Calculated properties

Within rev-vdW-DF2//r²SCAN+rVV10, the reaction [C2H3O2]* + Hf(OiPr)4 → OiPr* + [C2H3O2]Hf(OiPr)3 (Hf(OiPr)4 = tetraisopropoxohafnium) at a full inhibitor layer of acetic acid (bound by AcOH + OH* → C2H3O2* + H2O; 3.4 per nm²), less one molecule per cell, on OH-terminated amorphous SiO$_2$ (4.1 OH nm⁻²) (1.45 nm² cell) (remark: not checked against measurements; an unconfirmed saddle; one patch of a glass that a learned potential made; the slab has a lower form) is found to have a transition-state energy referenced to the reactants at infinite separation of -0.66 eV and a transition-state energy relative to the adsorbed state of 0.78 eV.